DFT results

Task: estimate the r²SCAN+rVV10 result for TmIn₃ (110) on top of CuInSe₂ (110).
Answer: minimum distance across the interface d_min 2.68 Å and dipole-induced potential shift at the interface -0.92 eV

Task: estimate the HSE06 + SOC result for the AlN/In₀.₀₆₂₅Al₀.₆₈₇₅Ga₀.₂₅N interface grown on AlN(0001) (remark: this method failed a lab check: barrier for holes).
Answer: valence-band edge of AlN above that of In₀.₀₆₂₅Al₀.₆₈₇₅Ga₀.₂₅N -0.476 eV

Task: estimate the r²SCAN+rVV10 result for Nb₂O₅ (100) on top of CaPdF₆ (011̄2).
Answer: work of separation 0.94 J m-2, minimum distance across the interface d_min 2.18 Å and dipole-induced potential shift at the interface -0.25 eV

Task: estimate the r2SCAN result for amorphous Si0.8Al0.2O1.38N0.35 on 4H-SiC (remark: a learned potential made the glass).
Answer: ρ (insulator) 2.407 g/cm^3 and ε∞ of the gate dielectric 2.462